InAlSb2 [P-4m2]; GGA-PBEsol; volume per atom 32 A^3/atom
VWSi<sub>4</sub> [Cmmm], (010) face, t<sub>film</sub> = 11.7 Å; r²SCAN+rVV10; E<sub>vac</sub> − E<sub>F</sub> 4.5 eV
Ti5SiN8 [I-4], neutral Ti vacancy (site 1 of 2), 28-atom cell; r²SCAN (remark: doubtful); cell spin magnetic moment 4 Bohr magnetons
InGa<sub>2</sub>P<sub>3</sub> [P6<sub>3</sub>mc], (10-10) face, t<sub>film</sub> = 3.4 Å; GGA-PBEsol; γ<sub>surf</sub> 0.5 J/m2
Rb<sub>2</sub>KF<sub>3</sub> [C2/c]; PBE+D3(BJ) (remark: doubtful: it includes the strain energy of another functional's geometry); ΔH<sub>mix</sub> relative to KF (Fm-3m) and RbF (Fm-3m) 5.872 meV atom⁻¹
GaAlN<sub>2</sub> [P3m1], neutral Al on the Ga site (site 1 of 3), 48-atom simulation cell; GGA-PBE; average outward displacement of the defect's nearest neighbors -0.051 Å; maximum displacement of a host atom from its unrelaxed position 0.062 Å
Cs2Au2I5Br [Fmm2]; GGA-PBE (remark: doubtful); ⟨d<sub>NN</sub>⟩ for I 2.685 Å
2H-WSe<sub>2</sub> [P6<sub>3</sub>/mmc], Bi at the Se position, -0.5% biaxial strain in the (0001) plane, 1/16 doping; PBE+D3(BJ); cell length a 3.264 Å; lattice parameter c 13.07 Å; average distance from the dopant site to its 3 nearest neighbors 2.868 Å; ΔV/V (per-atom volumes) 1.997 %
Mo<sub>3</sub>SSe<sub>4</sub>Te [Cm]; PBE+D3(BJ); cell length a 12.93 Å; lattice parameter b 3.295 Å; lattice parameter c 9.955 Å; mass per unit volume 7.035 g/cm^3; mean distance to the closest neighbouring atom 2.502 Å; angle β between the conventional lattice vectors a and c 121.8 degrees
Cd<sub>2</sub>HgZnS<sub>4</sub> [P3m1]; LDA; E<sub>form</sub> -0.6 eV atom⁻¹
HfSiSn2O8 [Immm]; SevenNet-0 (machine-learned potential); E<sub>form</sub> -2.3 eV atom⁻¹
rhombohedral SbI<sub>3</sub>; rev-vdW-DF2; calculated maximum gap around the Fermi energy 1.956 eV; calculated electronic gap between occupied and empty levels 1.956 eV; vs measured: band gap = 2.2 eV